| Crystal | Space group | Functional | Remark | Stiffness matrix element C11 [GPa] | Stiffness matrix element C12 [GPa] | Stiffness matrix element C44 [GPa] |
|---|---|---|---|---|---|---|
| AgRhSnTi | #216 | DFT-PBEsol | doubtful: the cell is unstable against strain in DFT | 144.3 | 169.6 | 45.82 |